[r2SCAN, for the best-conducting or the mean polarisation] Zr₄PdZn (Cmmm, #65): energy of the first plasmon for the polarisation of highest conductivity or averaged over polarisations = 14.62 eV
[r2SCAN] RbGaO2 (Cmce), no spin: crystallographic density Dx = 4.45 g/cc, atomisation energy per atom = 4.31 eV per atom
[r2SCAN] LaNiSi3 (I4mm): ΔE for the lowest-energy site swap of two unlike atoms = 0.90 eV
[HSE06+D3] TlSe (I4/mcm, #140): formation energy from the elements = -0.34 eV per atom; vs experiment: formation enthalpy = -61.1 kJ/mol (tetragonal, 298 K)